Calculated properties

r2SCAN meta-GGA predicts that V$_3$CrRu$_4$ (Pmmm) has a ρ × λ (worst axis) of 11.0 ×10⁻¹⁶ Ω m² and a current spin polarization of 9 %.

r2SCAN meta-GGA gives the Mössbauer hyperfine parameters of 119Sn in Sr$_6$Sn$_2$N (P$\bar{3}$m1) a tin isomer shift referenced to SnO$_2$ or CaSnO$_3$ of 1.77 mm/s, a quadrupole splitting (QS) at the Sn site of -0.13 mm/s, a V$_{zz}$ at the Sn nucleus of 1.62 ×10²¹ V/m² and a η of the EFG at Sn of 0.00.

r2SCAN meta-GGA gives NaInO$_2$ (R$\bar{3}$m) a Pugh's ductility index (B/G) of 1.65, a longitudinal elastic wave velocity (v$_l$) of 5.77 km/s, a speed of sound (transverse waves) of 3.34 km/s, a mean acoustic wave velocity of 3.71 km/s, a Θ$_D$ of 478 K and a theoretical minimum κ$_L$ of 1.3 W m-1 K-1.

r2SCAN meta-GGA gives Y$_2$Cu$_2$Ag (P4/mbm) a λ at the reflectance dip of 450 nm and a R$_{min}$ at the reflectivity dip of 33 %.

r2SCAN meta-GGA predicts that TiRuAs (Ima2) has a DOS at the Fermi level of 0.50 per eV per atom.

r2SCAN meta-GGA gives NiRhAu$_2$ (P4mm) a ρ × λ (worst axis) of 13.2 ×10⁻¹⁶ Ω m² and a current spin polarization of 49 %.

r2SCAN meta-GGA predicts that LaCuNb$_2$O$_7$Cl (P4/mmm) has a Pugh's ductility index (B/G) of 2.89, a longitudinal elastic wave velocity (v$_l$) of 6.74 km/s, a speed of sound (transverse waves) of 3.28 km/s, a mean acoustic wave velocity of 3.68 km/s, a Θ$_D$ of 448 K and a theoretical minimum κ$_L$ of 1.2 W m-1 K-1.

r2SCAN+rVV10 gives C$_{10}$H$_{18}$AuClCuN$_4$O$_4$ (C222$_1$) a n(N 2p) per atom summed over filled states of 3.7, a normalized first moment of the occupied N 2p projected density of states about the VBM of -4.81 eV, a n(H 1s) per atom summed over filled states of 0.7, a normalized first moment of the occupied H 1s projected density of states about the VBM of -5.06 eV, a n(Cu 3d) per atom summed over filled states of 9.3 and a normalized first moment of the occupied Cu 3d projected density of states about the VBM of -2.14 eV.

r2SCAN meta-GGA predicts that Sr$_3$MgRe$_2$N$_6$ (P$\bar{3}$m1) has an E above hull of 0.0 meV/atom, an atomisation energy per atom of 5.13 eV per atom, a ρ of 5.94 g/cm³ and an energy of formation including the spin-orbit interaction of -0.875 eV per atom.

r2SCAN meta-GGA gives LuPdZn (P-62m) an elastic stiffness C11 of 144 GPa, an elastic stiffness C12 of 83.2 GPa, an elastic stiffness C13 of 93.5 GPa, an elastic stiffness C33 of 116 GPa and an elastic stiffness C44 of 32.1 GPa.

r2SCAN meta-GGA predicts that TaNb$_2$C$_2$ (R$\bar{3}$m) has a C$_{abs}$/V of a small sphere in water (400–700 nm) of 14 μm²/μm³ and a C$_{abs}$/V of a small sphere in water (700–1350 nm) of 5.0 μm²/μm³.

r2SCAN+rVV10 gives Cs$_2$TiTe$_2$Se (P$\bar{1}$) an electron effective mass at 7° from the a axis of 24 m_0.